Simulation summary

Formula & Symmetry & Functional & Result \\
\hline
TaSe₂ & Pm & HSE06 & computed layer band gap 0.66 eV \\
LiAuI4 & P21/c & HSE06 & computed layer band gap 1.67 eV \\
NbS₂ & R3m & r2SCAN+rVV10 & computed layer band gap 0.28 eV; computed layer least direct gap 0.38 eV \\
GaSeBr & Pmn2₁ & HSE06 & computed layer band gap 3.52 eV \\
BaAg₂RuBr₈ & P1̄ & HSE06 & computed layer band gap 1.07 eV \\
NiO₂ & R3̄m & HSE06 & computed layer band gap 3.24 eV \\
PtSe2Cl2 & C2/m & HSE06 & computed layer band gap 1.56 eV \\
MnInSn₂Se₅ & Cmc2₁ & HSE06 & computed layer band gap 0.26 eV \\
Ca2AtBr3 & R-3m & HSE06 & computed layer band gap 5.21 eV \\
GaSeCl & Pmn2₁ & HSE06 & computed layer band gap 4.01 eV \\
Bi₂OS₂ & P4/nmm & HSE06 & computed layer band gap 1.31 eV \\
Sb₂Te₃ & R3̄m & r2SCAN+rVV10 & computed layer band gap 0.93 eV; computed layer least direct gap 0.96 eV; computed layer band gap with spin-orbit coupling 0.55 eV \\
Ca₄Pt & Cmce & r2SCAN+rVV10 & computed layer band gap 0.00 eV \\
Yb₂Cu₃(TeO₃)₄Cl₄ & P1̄ & HSE06 & computed layer band gap 3.44 eV \\
C14H8N2O6U & P-1 & HSE06 & computed layer band gap 3.03 eV \\
Al₂Se₅ & C2/m & HSE06 & computed layer band gap 2.33 eV \\
HfSeS & P3m1 & HSE06 & computed layer band gap 1.58 eV \\
HgAu2S2 & C2/m & r2SCAN+rVV10 & computed layer band gap 3.11 eV; computed layer least direct gap 3.25 eV; computed layer band gap with spin-orbit coupling 2.98 eV \\
CaHPO₄·2H₂O & Cc & HSE06 & computed layer band gap 6.42 eV \\
TaSe₃ & P2₁/m & r2SCAN+rVV10 & computed layer band gap 0.00 eV \\
C₈H₆CaO₅ & P2₁/c & HSE06 & computed layer band gap 5.00 eV \\
ScPSe₂S₂ & P1̄ & HSE06 & computed layer band gap 2.59 eV \\
Au2SeBr3 & P-1 & HSE06 & computed layer band gap 1.05 eV \\
KIn₂TaCl₈ & P1̄ & HSE06 & computed layer band gap 1.73 eV \\
CaTc₂O₈ & P3̄m1 & HSE06 & computed layer band gap 4.99 eV \\
Hf₃ZrBi₄ & Pmmn & r2SCAN+rVV10 & computed layer band gap 0.00 eV \\
Ba₃AgIn & Cmcm & r2SCAN+rVV10 & computed layer band gap 0.00 eV \\
Hf₂ZrS₆ & C2/m & HSE06 & computed layer band gap 2.06 eV \\
PdTeO₃ & P2₁/m & HSE06 & computed layer band gap 2.73 eV \\
Bi₄Te₅S & Cm & HSE06 & computed layer band gap 1.48 eV \\
BaAg2MnBr8 & P-1 & HSE06 & computed layer band gap 1.17 eV \\
NiZrSnS₃ & P2₁/m & HSE06 & computed layer band gap 1.04 eV \\